DFT results

| compound | symmetry | system | method | remark | result |
|---|---|---|---|---|---|
| SrBaNF (11$\bar{2}$0) | #160 | - | r2SCAN+rVV10 | a learned potential puts a cut that couldn't be used 0.28 J/m² lower | depth of the valence band maximum below the vacuum level in semilocal DFT 2.32 eV; depth of the conduction band minimum below the vacuum level in semilocal DFT 0.61 eV |
| Sc$_3$ZrC$_2$NH$_2$ | #160 | - | r²SCAN | with most of the surface rearranged | weighted surface energy γ̄ (Wulff shape) 0.95 J/m^2; area fraction of the dominant facet family in the Wulff shape 51 %; particle flatness (Wulff model) 2.51; elongation of the crystal's equilibrium form 1; ECS sphericity 0.74; formation energy E$_f$ of 5 nm NPs -0.981 eV/atom |
| InCuTe$_2$ (010) | #26 | - | r2SCAN+rVV10 | - | VBM depth below vacuum 4.78 eV |
| Ru$_2$FeTa | #225 | elements: metals | r²SCAN | - | energy cost of the most favourable interchange of two atoms of different species 0.62 eV |